{"formula": "FeCoNi", "sg": "No. 44", "case": "uniaxial [100] strain of +2%", "xc": "DFT-PBE", "DOS near E_F (about ±0.2 eV) [states/eV per atom]": 1.128, "mean carrier speed at the Fermi energy [10⁵ m/s]": 2.430, "spin polarization P close to the Fermi level [%]": -71.00, "maximum local spin moment [μ_B]": 2.562}
{"formula": "Pd2GeSi", "sg": "No. 11", "case": "under biaxial strain of -1.2% in the (001) plane", "xc": "optB88-vdW", "DOS near E_F (about ±0.2 eV) [states/eV per atom]": 0.263}
{"formula": "Ti2AlN3", "sg": "No. 164", "xc": "DFT (LDA)", "DOS near E_F (about ±0.2 eV) [states/eV per atom]": 0.265}
{"formula": "ZrTiN2", "sg": "No. 123", "xc": "WC", "DOS near E_F (about ±0.2 eV) [states/eV per atom]": 0.416, "mean carrier speed at the Fermi energy [10⁵ m/s]": 7.338}